DFT results

According to r2SCAN+SOC, a (10-10)-oriented AuPdPt2Mg4 surface (R-3m, No. 166) (slab thickness = 5.2 Å) (remark: doubtful: it includes the strain energy of another functional's geometry) has a surface formation energy of 1.35 J/m^2.
At the r2SCAN+rVV10 level, a (110)-oriented CuRu2Sc3 surface (P4/mmm, No. 123) (slab thickness = 6.8 Å) shows a surface formation energy of 2.16 J/m^2.
At the HSE12s level, the (100) surface of ScZrTi2P2 (I4mm) (5.5 Å film) (remark: doubtful: it includes the strain energy of another functional's geometry) shows a surface formation energy of 2.07 J/m^2.
At the HSE06 level, a (101)-oriented Zr5Sc4 surface (I4/mmm, No. 139) (slab thickness = 8.1 Å) (remark: doubtful: it includes the strain energy of another functional's geometry) shows a surface formation energy of 1.55 J/m^2.
According to PBEsol, a (100)-oriented GaZnSr surface (Imm2, No. 44) (slab thickness = 6.9 Å) has a surface formation energy of 0.91 J/m^2.
At the r2SCAN level, a (010)-oriented Hf2S3 surface (C2/m, No. 12) (slab thickness = 15.9 Å) shows a surface formation energy of 0.77 J/m^2.
According to MACE-MPA-0 (machine-learned potential), a (100)-oriented HfGeO4 surface (P-421m, No. 113) (slab thickness = 9.2 Å) has a surface formation energy of 0.89 J/m^2.
At the r2SCAN+rVV10 level, a (100)-oriented IrMnCaGe2 surface (I-4m2, No. 119) (slab thickness = 4.0 Å) shows a surface formation energy of 1.41 J/m^2.
At the r2SCAN+rVV10 level, a (110)-oriented AuPtCaSr surface (F-43m, No. 216) (slab thickness = 10.2 Å) (remark: doubtful: it includes the strain energy of another functional's geometry) shows a surface formation energy of 0.79 J/m^2.
According to PET-OMat-S (machine-learned potential), a (100)-oriented NpAsTe surface (P4/nmm, No. 129) (slab thickness = 8.1 Å) has a surface formation energy of 0.81 J/m^2.
According to MACE-MPA-0 (machine-learned potential), a (11-20)-oriented Cu3Ni2Pt surface (P3m1, No. 156) (slab thickness = 5.2 Å) has a surface formation energy of 1.78 J/m^2.
At the HISS level, the (001) surface of HfAs (Cmcm) (17.5 Å film) (remark: doubtful: it includes the strain energy of another functional's geometry) shows a surface formation energy of 1.90 J/m^2.
At the HSEsol level, a (100)-oriented PdSrSi3 surface (I4mm, No. 107) (slab thickness = 6.4 Å) (remark: doubtful: it includes the strain energy of another functional's geometry) shows a surface formation energy of 1.04 J/m^2.
According to MACE-MPA-0 (machine-learned potential), the (001) surface of Mn2Fe (C2/c) (3.9 Å film) has a surface formation energy of 2.44 J/m^2.
According to r2SCAN, the (100) surface of TlAuI6 (C2/m) (7.2 Å film) has a surface formation energy of 0.18 J/m^2.
According to PBEsol, the (11-20) surface of HfZrPd4In2 (P-6m2) (6.7 Å film) has a surface formation energy of 1.61 J/m^2.